DFT results

compound & system & functional & remark & segregation energy from the same sort of site in bulk RuAl (negative if bound) (most stable site) [eV] \\
\hline
tungsten incorporated on the aluminum sublattice at the Σ5 (210) symmetric tilt grain boundary about [001] in CsCl-type RuAl & solute coverage 0.84 atoms/nm² & RPBE & not checked against measurements; the solute's site lies off the boundary plane & 0.12 \\